We ran GGA-PBEsol on Hf2Al [P-62m] (remark: without LO-TO splitting) and found that its top optical phonon is 324 cm⁻¹.
When Hg2GePbBi4 [I-4] is calculated with r2SCAN meta-GGA (remark: without LO-TO splitting), the top optical phonon is 174 cm⁻¹.
We ran SevenNet-0 (machine-learned potential) on PbSe2 [Pa-3] ((111) biaxial strain, ε = -1.2%) (remark: without LO-TO splitting) and found that its top optical phonon is 230 cm⁻¹.
When Cd5ZnSeS3Te2 [Cm] ((010) biaxial strain, ε = -1%) is calculated with HSE06 hybrid DFT (remark: without LO-TO splitting), the top optical phonon is 294 cm⁻¹.
We ran HSE06 hybrid DFT on TiZn2Si [P4/mmm] (+2% biaxial strain in the (001) plane) (remark: without LO-TO splitting) and found that its top optical phonon is 302 cm⁻¹.
We ran PET-OMat-S (machine-learned potential) on RbRhF6 [R-3m] (remark: without LO-TO splitting) and found that its top optical phonon is 611 cm⁻¹.
When CsK3AuCl3 [Pm-3m] ((111) biaxial strain, ε = -1.5%) is calculated with GGA-PBEsol (remark: without LO-TO splitting), the top optical phonon is 160 cm⁻¹.
When Sr2Ir3Au [R-3m] is calculated with GGA-PBEsol (remark: without LO-TO splitting), the top optical phonon is 194 cm⁻¹.
When Ag2MgGeSe2Te2 [C2] is calculated with r2SCAN meta-GGA (remark: without LO-TO splitting), the top optical phonon is 272 cm⁻¹.
When HfNbAsP [P-6m2] is calculated with MACE-MPA-0 (machine-learned potential) (remark: without LO-TO splitting), the top optical phonon is 356 cm⁻¹.
When SrAg2Zn2 [I4/mmm] is calculated with r2SCAN meta-GGA (remark: without LO-TO splitting), the top optical phonon is 174 cm⁻¹.
We ran rVV10 on K2YO6I [Fm-3m] (+2% biaxial strain in the (001) plane) (remark: without LO-TO splitting) and found that its top optical phonon is 718 cm⁻¹.
When Ag2CdSiSe3Te [Cm] ((100) biaxial strain, ε = +1.5%) is calculated with HSE06 hybrid DFT (remark: without LO-TO splitting), the top optical phonon is 401 cm⁻¹.
When Cu2HgSnTe4 [I-42m] (+2.25% biaxial strain in the (001) plane) is calculated with SOGGA (remark: without LO-TO splitting), the top optical phonon is 183 cm⁻¹.
When γ-TiAl [P4/mmm] (-3% uniaxial strain along [001]) is calculated with r2SCAN meta-GGA (remark: without LO-TO splitting), the top optical phonon is 330 cm⁻¹.
When YLa2Ga3 [P4/mmm] is calculated with HSE06 hybrid DFT (remark: without LO-TO splitting), the top optical phonon is 158 cm⁻¹.